the gas-phase dissociative ionization e⁻ + SiMe(OH)2 → SiMe(OH) + OH⁺ + 2 e⁻ was studied in r²SCAN-D4//ωB97X-D3(BJ) (remark: not checked against measurements), where its 0 K thermochemical limit for the reaction equals 17.10 eV. the dipolar dissociation (DD) channel e⁻ + AlCl3(C2H4) → Cl⁻ + [AlCl2(C2H4)]⁺ + e⁻ (gas phase) was studied in ωB97M-V//ωB97X-D3(BJ) (remark: not checked against measurements), where its 0 K thermochemical limit for the reaction equals 7.99 eV. Within B2GP-PLYP-D3(BJ)//ωB97X-D3(BJ), the gas-phase ion-pair formation e⁻ + AlMe2I → AlMeI⁺ + CH3⁻ + e⁻ (remark: not checked against measurements) is found to have a 0 K thermochemical limit for the reaction of 10.09 eV. Within r²SCAN-D4//ωB97X-D3(BJ), the gas-phase dissociative electron attachment e⁻ + CMe2 → CMe⁻ + CH3 (remark: not checked against measurements; a ground state's spin is unsure) is found to have a 0 K thermochemical limit for the reaction of 2.61 eV. the gas-phase DEA reaction CHClI + e⁻ → CHCl + I⁻ was studied in B2GP-PLYP-D3(BJ)//ωB97X-D3(BJ) (remark: not checked against measurements; a ground state's spin is unsure), where its 0 K thermochemical limit for the reaction equals -0.49 eV. Within B2GP-PLYP-D3(BJ)//ωB97X-D3(BJ), the gas-phase ion-pair formation e⁻ + SeH(SH) → Se(SH)⁺ + H⁻ + e⁻ (remark: not checked against measurements; a ground state's spin is unsure) is found to have a 0 K thermochemical limit for the reaction of 11.27 eV. Within ωB97M-V//ωB97X-D3(BJ), the gas-phase DEA reaction SiCl2(NH3) + e⁻ → SiCl(NH3) + Cl⁻ (remark: not checked against measurements) is found to have a 0 K thermochemical limit for the reaction of 0.97 eV. Within PBE0-D3(BJ)//ωB97X-D3(BJ), the capture of a free electron by vapor-phase FeBr(CO)2 with dissociation to FeBr(CO)⁻ + CO (remark: not checked against measurements; a ground state's spin is unsure) is found to have a 0 K thermochemical limit for the reaction of -0.53 eV. the gas-phase dissociative ionization e⁻ + MoO(OMe) → Mo(OMe)⁺ + O + 2 e⁻ was studied in ωB97M-V//ωB97X-D3(BJ) (remark: not checked against measurements), where its 0 K thermochemical limit for the reaction equals 13.71 eV. Within B2GP-PLYP-D3(BJ)//ωB97X-D3(BJ), the gas-phase dipolar dissociation e⁻ + RhF(CO)3 → RhF(CO)2⁻ + CO⁺ + e⁻ (remark: not checked against measurements) is found to have a 0 K thermochemical limit for the reaction of 13.10 eV. the gas-phase dissociative ionization e⁻ + YH(vinyl)2 → YH(vinyl) + C2H3⁺ + 2 e⁻ was studied in B2GP-PLYP-D3(BJ)//ωB97X-D3(BJ) (remark: not checked against measurements), where its 0 K thermochemical limit for the reaction equals 12.13 eV. Within B2GP-PLYP-D3(BJ)//ωB97X-D3(BJ), the gas-phase dissociative electron attachment e⁻ + n-C3F7OCF=CF2 → CF3CF2CFOCFCF2 + F⁻ (parent molecule: perfluoro(propyl vinyl ether)) (remark: not checked against measurements) is found to have a 0 K thermochemical limit for the reaction of 1.69 eV. the gas-phase dissociative ionization e⁻ + PhCN → C7H4N⁺ (SMILES N#Cc1[c]cccc1) + H + 2 e⁻ (parent molecule: benzonitrile) was studied in PBE0-D3(BJ)//ωB97X-D3(BJ), where its 0 K thermochemical limit for the reaction equals 13.77 eV. the gas-phase electron-impact dissociative ionization Ni(O)H + e⁻ → H⁺ + NiO + 2e⁻ was studied in ωB97M-V//ωB97X-D3(BJ) (remark: not checked against measurements; a ground state's spin is unsure), where its 0 K thermochemical limit for the reaction equals 15.62 eV. Within ωB97M-V//ωB97X-D3(BJ), the gas-phase ion-pair formation e⁻ + SiH2(thf) → SiH2⁻ + THF⁺ + e⁻ (thf: tetrahydrofuran) (remark: not checked against measurements) is found to have a 0 K thermochemical limit for the reaction of 9.18 eV. Within ωB97M-V//ωB97X-D3(BJ), the gas-phase ion-pair formation e⁻ + SeH(NEtMe) → SeH⁻ + NEtMe⁺ (rearranged) + e⁻ (remark: not checked against measurements) is found to have a 0 K thermochemical limit for the reaction of 5.07 eV. the gas-phase dissociative ionization e⁻ + SiH3(iBu) → SiH3 + iBu⁺ (rearranged) + 2 e⁻ was studied in CCSD(T)//ωB97X-D3(BJ) (remark: not checked against measurements), where its 0 K thermochemical limit for the reaction equals 10.20 eV. the electron-induced dipolar dissociation of gaseous MoH2Cl2 into Cl⁻ and rearranged MoH2Cl⁺ was studied in ωB97M-V//ωB97X-D3(BJ) (remark: not checked against measurements), where its 0 K thermochemical limit for the reaction equals 8.40 eV. Within PBE0-D3(BJ)//ωB97X-D3(BJ), the gas-phase dissociative electron attachment e⁻ + TaEtCl → TaEt⁻ + Cl (remark: not checked against measurements; a ground state's spin is unsure) is found to have a 0 K thermochemical limit for the reaction of 4.60 eV. Within PBE0-D3(BJ)//ωB97X-D3(BJ), the SFBr⁺ + F + 2e⁻ channel in electron ionization of gaseous SF2Br (remark: not checked against measurements) is found to have a 0 K thermochemical limit for the reaction of 11.56 eV. the gas-phase dissociative ionization e⁻ + GeI3 → GeI2 + I⁺ + 2 e⁻ was studied in CCSD(T)//ωB97X-D3(BJ) (remark: not checked against measurements), where its 0 K thermochemical limit for the reaction equals 11.24 eV. Within r²SCAN-D4//ωB97X-D3(BJ), the gas-phase ion-pair formation e⁻ + SiCl(OMe) → Si(OMe)⁺ + Cl⁻ + e⁻ (remark: not checked against measurements) is found to have a 0 K thermochemical limit for the reaction of 7.43 eV. the gas-phase dissociative ionization e⁻ + triaz → (CH3)2CHNNN + iPr⁺ + 2 e⁻ (parent molecule: the neutral radical of the 1,3-diisopropyltriazenido ligand) was studied in PBE0-D3(BJ)//ωB97X-D3(BJ) (remark: not checked against measurements), where its 0 K thermochemical limit for the reaction equals 8.05 eV. Within CCSD(T)//ωB97X-D3(BJ), the gas-phase EI fragmentation pathway AsH2(OH) + e⁻ → [AsH2]⁺ + OH + 2e⁻ (remark: not checked against measurements) is found to have a 0 K thermochemical limit for the reaction of 12.62 eV. the MoSCl2⁺ + Cl + 2e⁻ channel in electron ionization of gaseous MoSCl3 was studied in PBE0-D3(BJ)//ωB97X-D3(BJ) (remark: not checked against measurements), where its 0 K thermochemical limit for the reaction equals 12.13 eV. Within CCSD(T)//ωB97X-D3(BJ), the dipolar dissociation (DD) channel e⁻ + TiHCl2 → Cl⁻ + [TiHCl]⁺ + e⁻ (gas phase) (remark: not checked against measurements) is found to have a 0 K thermochemical limit for the reaction of 9.03 eV. Within r²SCAN-D4//ωB97X-D3(BJ), the gas-phase DEA reaction VOBr3 + e⁻ → VBr3 + O⁻ (remark: not checked against measurements; the double hybrid and the other functionals disagree) is found to have a 0 K thermochemical limit for the reaction of 4.67 eV. Within B2GP-PLYP-D3(BJ)//ωB97X-D3(BJ), the SiH2Cl⁺ + Br + 2e⁻ channel in electron ionization of gaseous SiH2ClBr (remark: not checked against measurements) is found to have a 0 K thermochemical limit for the reaction of 11.75 eV. the gas-phase dissociative electron attachment e⁻ + tBuNHNH2 → NHtBu + NH2⁻ (parent molecule: tert-butylhydrazine) was studied in r²SCAN-D4//ωB97X-D3(BJ) (remark: not checked against measurements), where its 0 K thermochemical limit for the reaction equals 1.84 eV. the gas-phase electron-impact dissociative ionization Si(CF3)Cl3 + e⁻ → Cl⁺ + Si(CF3)Cl2 + 2e⁻ was studied in PBE0-D3(BJ)//ωB97X-D3(BJ) (remark: not checked against measurements), where its 0 K thermochemical limit for the reaction equals 17.59 eV. the gas-phase dissociative electron attachment e⁻ + InMe3(NH3) → InMe2(NH3)⁻ (as loosely held pieces) + CH3 was studied in B2GP-PLYP-D3(BJ)//ωB97X-D3(BJ) (remark: not checked against measurements), where its 0 K thermochemical limit for the reaction equals 1.85 eV. Within CCSD(T)//ωB97X-D3(BJ), electron attachment to an isolated Ge(SiH3)2 molecule with dissociation into neutral Ge(SiH3) and the SiH3⁻ anion (remark: not checked against measurements) is found to have a 0 K thermochemical limit for the reaction of 1.10 eV.